{"formula": "cubic RhZn(1 0 0) surface", "sg": "Pm-3m, no. 221", "xc": "DFT-r2SCAN", "specific surface energy [J/m^2]": 2.15}